DFT results

| formula | symmetry | system | theory | remark | m_e* [m₀] |
|---|---|---|---|---|---|
| rhombohedral scandium aluminum oxide ScAl3O6 | R3 | - | GGA-PBEsol | - | 2.39 |
| orthorhombic tungsten molybdenum oxide W2MoO9 | Cmmm | [001]–[100] shear strain: +1.12% | GGA-PBEsol | doubtful: the gap is so narrow that the bands may be inverted | 0.22 |
| orthorhombic lead hafnium titanium oxide Pb3HfTi2O9 | Pmm2 | - | LDA | doubtful | 1.01 |
| NaLiAg2In4S8 | C2 | +1.5% biaxial strain in the (001) plane | GGA-PBEsol | - | 0.17 |
| Ge2PBr | - | two-dimensional (2D) nanosheet, both in-plane lattice constants changed by +2% | GGA-PBEsol | - | 0.18 |
| orthorhombic magnesium gallium indium oxide MgGaInO4 | Imma | - | GGA-PBEsol | - | 0.26 |
| orthorhombic barium strontium zirconium oxide BaSrZr2O6 | Amm2 | [100]–[010] shear strain: +2.25% | GGA-PBE | - | 0.54 |
| In2Ga4Se3S3 | - | two-dimensional (2D) nanosheet, uniaxial strain of +6% parallel to the shortest primitive vector, no Poisson relaxation | GGA-PBE | - | 0.19 |
| monoclinic scandium gallium aluminum sulfide Sc2GaAlS6 | Cm | - | optB88-vdW | - | 0.40 |
| AgInCl4 | C2/m | - | PBE+D3(BJ) | - | 0.48 |
| Pb2WO5 | C2/m | - | GGA-PBEsol | - | 1.08 |
| gallium sulfide GaS | - | two-dimensional (2D) nanosheet | LDA | - | 0.51 |
| In2SeS | - | two-dimensional (2D) nanosheet | PBE+D3(BJ) | - | 0.21 |
| La2Zr2O7 pyrochlore | - | uniaxial strain ∥ [001]: -1.6% | GGA-PBEsol | - | 0.96 |
| orthorhombic tin silicide SnSi2 | Imm2 | [010]–[001] shear strain: +2.25% | GGA-PBE | doubtful: the gap is so narrow that the bands may be inverted | 0.21 |
| rhombohedral CdZnSi2O6 | R3 | - | GGA-PBE | - | 0.32 |